First-principles data

rev-vdW-DF2 predicts that gaseous Cd(C6H16N2)(hfac)2 (C6H16N2 has SMILES CCN(CC)CCN) (from the crystal with space group Pbca, 8 formula units per primitive cell, an ordered model of a disordered crystal) has a dipole moment of 9.25 D, a mean Cd-O bond length of 2.296 Å and a mean Cd-N bond length of 2.388 Å.
ωB97X-D3(BJ) gives gaseous RhH(SiCl3)Cl(CO)2 a dipole moment of 2.49 D.
ωB97X-D3(BJ) gives gaseous RuCpBr(CO)2 a dipole moment of 5.91 D.
ωB97X-D3(BJ) gives gaseous Sc(N(CH3)2)2I a dipole moment of 3.73 D.
ωB97X-D3(BJ) predicts that gaseous Ti(OH)3I has a dipole moment of 3.49 D.
ωB97X-D3(BJ) predicts that gaseous Zr(C2H5)2F2 has a dipole moment of 1.93 D.
ωB97X-D3(BJ) predicts that gaseous Sc(Me-amd)2(OOH) (Me-amd: N,N'-dimethylacetamidinate) has a dipole moment of 3.80 D.
ωB97X-D3(BJ) gives gaseous GeH3OCH(CH3)2 a dipole moment of 1.20 D.